{"formula": "wurtzite Al0.75Sc0.25N with silicon substituted on 6.25% of cation sites and a compensating cation-vacancy concentration of 2.08% of cation sites", "case": "(0001) epitaxial film, +2% biaxial strain, alloy modeled by one Al32Sc12Si3N48 SQS", "xc": "DFT-r2SCAN", "remark": "not checked against measurements", "κ⊥ (static, perpendicular to c, fixed strain)": 9.64, "clamped static relative permittivity along the c axis": 13.41}
{"formula": "diamond cubic elemental silicon", "case": "pair made of a hydrogen interstitial and substitutional zinc, charge 0, spin 1/2, about C1 symmetry, nucleus: Si with 4 Si at 2.36 to 2.37 Å, 6.01 Å from the atom with the most spin", "xc": "DD-PBE0 on HSE06 geometries", "remark": "probably depends on the cell's size", "Voronoi spin population of the atom [electrons]": 0.030}
{"formula": "W(110), with half a layer of O in threefold hollows (2×1) versus amorphous SiO2 with 4.1 OH per nm²", "case": "initial uptake of tetrakis(ethylmethylamido)hafnium with no inhibitor, precursor at 10 Pa", "xc": "transition-state theory on optB88-vdW//r2SCAN+rVV10 (no better than guessing on published processes)", "remark": "r2SCAN+rVV10 missed its lab check on sticking probabilities; first steps on ideal surfaces, not a film's selectivity; one patch of a glass that a learned potential made; the slab has a lower form; this approach missed its lab check on selectivity; uptake on O-covered W may be too high; uptake on SiO2 may be too high", "log10 of the uptake rate on O-covered W over that on SiO2 (150 °C)": 0.0, "log10 of the uptake rate on O-covered W over that on SiO2 (250 °C)": 0.0, "log10 of the uptake rate on O-covered W over that on SiO2 (350 °C)": 0.0}
{"formula": "the gas-phase reaction Zn(NEtMe)2 → Zn(NHMe)(NEtMe) + C2H4", "xc": "CCSD(T)//PBE0-D3(BJ)", "remark": "not checked against measurements", "enthalpy of reaction at 298 K [kJ/mol]": 83.0}
{"formula": "Rh(CH3C(O)CHC(CH2)O)(CO)2 adsorbed on the Rh(211) surface", "xc": "rev-vdW-DF2", "shortest bond from adsorbate Rh to surface Rh [Å]": 2.67, "closest C(ads)–Rh(surf) contact [Å]": 1.96, "closest O(ads)–Rh(surf) contact [Å]": 2.01, "max. C-C bond length (adsorbate) [Å]": 1.51, "d_Rh–O of the adsorbed species [Å]": 2.13, "longest C-O bond length in the adsorbate [Å]": 1.32}
{"formula": "isolated slab with 5 metal-atom layers built from bulk ferroelectric Pca21 Hf0.5Zr0.5O2 in the (111) orientation", "case": "polar axis c, Hf and Zr in alternate planes, with 1 × (O²⁻ added on the positive face and O²⁻ taken off on the negative face) per 45 Å² cell", "xc": "one-shot HSE06 on r2SCAN+rVV10 orbitals and geometries", "remark": "not checked against measurements; it may have no barrier to the lower form; only metastable", "IE shift vs. bare film (from bulk Ev, avg. of both faces) [eV]": -0.20}
{"formula": "isolated slab with 6 metal-atom layers built from bulk ferroelectric Pca21 HfO2 in the (001) orientation", "case": "polar axis c, each side gains 4 H2O for every 26 Å² cell, face names follow the film's polarization when cut", "xc": "r2SCAN+rVV10", "remark": "not checked against measurements", "energy of the parent bulk crystal relative to the bulk monoclinic (P21/c) phase [meV per cation]": 44.8}
{"formula": "cluster of 3 Re atoms on a WSe2 monolayer", "case": "most favorable stacked or standing-up configuration", "xc": "r2SCAN+rVV10", "shortest Re-Re bond length in the cluster [Å]": 2.16, "shortest distance to a surface Se atom [Å]": 2.41, "net atomic charge summed over the cluster, Bader method [e]": 0.48, "net Hirshfeld spin moment of the cluster [Bohr magnetons]": 0.9, "metal–support adhesion energy of the whole cluster, with the free cluster held in its adsorbed shape (positive if bound) [eV]": 3.18}